Simulation summary

formula  symmetry  theory  energy of formation [eV per atom]
Cu₂SiS₃  Imm2  DFT (r2SCAN)  -0.56